We ran HSE06 on the (As_C + C_i) complex in cubic diamond (carbon) (charge 0, spin 1/2, about Cs symmetry, nucleus: C with 3 C at 1.33 to 1.40 Å, part of the defect and with the most spin) (remark: its atoms moved far from the named sites) and found that its isotropic ¹³C hyperfine coupling constant is 80.4 MHz, its dipolar ¹³C hyperfine coupling constant T (A∥ = a_iso + 2T) is 78.9 MHz, its N↑ − N↓ in the atom's Voronoi cell is 0.661 electrons, its s-projected spin magnetization within the atom's PAW sphere is 0.025 electrons and its Np↑ − Np↓ in the atom's PAW sphere is 0.425 electrons.